Calculations on Ir at the Sb position in rhombohedral Sb2Te3 (Δμ_i = 0 for all elements, relative to the elemental phases) with r2SCAN+rVV10 with HSE06 band edges (remark: an unsure finite-size correction; not checked against measurements) yield a formation energy with Fermi level in mid gap of 0.22 eV and a most stable charge with Fermi level in mid gap of 0.00 e.
Calculations on Fe at the Al position in ordered In0.5Al0.5P in P-4m2 (Δμ_i = 0 for all elements, relative to the elemental phases) with rev-vdW-DF2 with HSE06 band edges (remark: not checked against measurements) yield a formation energy with Fermi level in mid gap of 2.17 eV and a most stable charge with Fermi level in mid gap of -1 e.
With rev-vdW-DF2 with HSE06 band edges, we obtain for S at the Sb position in ordered AlSb0.75As0.25 in P-43m (ordered compound, μ_i set to the pure elements) (remark: not checked against measurements) a formation energy with Fermi level in mid gap of -1.04 eV and a most stable charge with Fermi level in mid gap of 1 e.
Calculations on B at the Al position in luzonite-type Ga0.75Al0.25As (ordered compound, μ_i set to the pure elements) with hybrid DFT (HSE06) (remark: not checked against measurements) yield a formation energy with Fermi level in mid gap of 1.98 eV, a most stable charge with Fermi level in mid gap of 0.00 e and a formation energy with Fermi level at valence band top (charge 0) of 1.98 eV.